Simulation summary

r²SCAN predicts that Al2EuMg2N4 (Cm, no. 8) has a density of 4.68 g/cm³, an E_compound − E_competing phases of 7 meV/atom and an atomization energy per atom of 4.80 eV/atom.

PBE predicts that Ge4OsP4 (P1, no. 1) (compare: mixture) has a volume per atom (PBE) of 18.61 Å^3/atom and an energy of formation calculated with the PBE functional of -0.182 eV/atom.